calcium carbonate-IIIb
functional: GGA-PBEsol
a-axis lattice constant: 6.287 Å
cell parameter along the b axis: 6.359 Å
cell parameter along the c axis: 6.536 Å
volumetric mass density: 2.774 g/cc
avg. NN distance r_NN: 1.487 Å
minimum atomic pair distance r_min: 1.276 Å
lab value: CaCO3 (calcite, R-3c): density 2.711 g/cm³ (X-ray density)

CrPtNi3 (space group C2/m), (100) surface, 19.0 Å film
functional: v2-sregTM
electronic DOS in a window of about ±0.2 eV centered on the Fermi energy: 1.496 states/eV per atom

molybdenum disilicide (space group Pnma), Al replacing Si (Al_Si) (10-fold site), 1/16 substitution
functional: r²SCAN
a-axis lattice constant: 6.067 Å
cell parameter along the b axis: 3.330 Å
cell parameter along the c axis: 8.417 Å
avg. dopant–NN distance (10 neighbors): 2.688 Å
volume change per atom: 0.656 %

MoWLa2C3 (space group Cm)
functional: r²SCAN
computed bandgap: 0.00 eV

MnPtTe4 (space group P2/m)
functional: WC
electronic DOS in a window of about ±0.4 eV centered on the Fermi energy: 0.516 states/eV per atom
degree of spin polarisation around E_F: -20.52 %
largest local spin magnetic moment μ_spin: 2.847 μB

silicon monotelluride (space group Cmc2_1), S replacing Te (S_Te), 4.17% S doping
functional: HSE06+D3
computed widest band gap in the vicinity of the Fermi level: 1.055 eV
computed E_LUMO − E_HOMO: 1.055 eV
lab value: undoped SiTe (amorphous): optical gap 1.24 eV (mobility edge to mobility edge transition, pump-probe reflectivity)

NiRuSrSi2 (space group I-4m2), Pd replacing Ni (Pd_Ni), 1/5 substitution
functional: GGA-PBEsol
substitution energy: -0.51 eV

perovskite AlTi3C
functional: MVS
electronic DOS in a window of about ±0.4 eV centered on the Fermi energy: 0.593 states/eV per atom

Bi2AsS (space group R-3m)
functional: r²SCAN
a-axis lattice constant: 4.047 Å
cell parameter along the c axis: 22.18 Å
volumetric mass density: 8.314 g/cc
avg. NN distance r_NN: 2.971 Å
minimum atomic pair distance r_min: 2.963 Å

Al2Co3Ti (space group Cmmm), neutral Ti vacancy (V_Ti), 36 atoms per supercell, pure elements as reference
functional: SevenNet-l3i5 (machine-learned potential)
defect formation enthalpy ΔH_f: 3.00 eV

InTi5 (space group Amm2)
functional: GGA-PBEsol
remark: without LO-TO splitting
maximum zone-center phonon frequency (no LO-TO splitting): 257 cm-1

Zn4SSe2Te (space group R3m)
functional: DD-r2SCANH
computed widest band gap in the vicinity of the Fermi level: 1.760 eV
computed E_LUMO − E_HOMO: 1.760 eV

MgZnGa (space group P-6m2), (11-20) surface, 8.7 Å film
functional: PBEsol+D3(BJ)
work function φ: 4.26 eV

orthorhombic AlPdY(0 0 1), thickness t = 3.8 Å
functional: GGA-PBEsol
computed bandgap: 0.00 eV

Pb2GeBr6 (space group P-31m)
functional: vdW-DF3-opt1
conduction-band effective mass: 0.36 m0

MnGaGe (space group P4/nmm), Ag substituting for Mn, 1 in 8
functional: r²SCAN
electronic DOS in a window of about ±0.4 eV centered on the Fermi energy: 0.400 states/eV per atom
degree of spin polarisation around E_F: -25.05 %
largest local spin magnetic moment μ_spin: 3.509 μB

Pt3Ti2Se10 (space group C2/m)
functional: rVV10
enthalpy of formation: -0.62 eV/atom

RbSbTe2(11-20) (space group R3m), thickness t = 8.9 Å
functional: TASK
ionization potential: 4.03 eV

Nb8Au (space group I4/mmm), (100) surface, 14.5 Å film
functional: r²SCAN
electronic DOS in a window of about ±0.2 eV centered on the Fermi energy: 1.061 states/eV per atom

BaSrTi2O6 (space group P4mm)
functional: rigid-ion Morse (force field)
remark: doubtful
average volume per atom: 12.4 Å3/atom

SiSe2 (space group P21/c), S substituting for Se (site 3 of 4), 1 in 32
functional: MACE-MPA-0+D3(BJ) (machine-learned potential)
substitution energy: -0.39 eV

VBr2I (space group Cmcm), neutral Br vacancy (Vac_Br), cell size N_atoms = 32
functional: r2SCAN+D3(BJ)
average outward relaxation of the first-neighbor shell around the defect: 0.322 Å
maximum host-atom displacement: 0.326 Å

ordered CdS0.2Se0.8 (space group Immm)
functional: r²SCAN
average volume per atom: 22.5 Å3/atom

Cu2Ni2Co (space group P-3m1), Mn replacing Co (Mn_Co), 1/7 substitution
functional: PBEsol+DMFT
largest long-lived d-shell local moment in the paramagnetic state: 3.297 μB
largest unscreened (instantaneous) d-shell local moment: 3.512 μB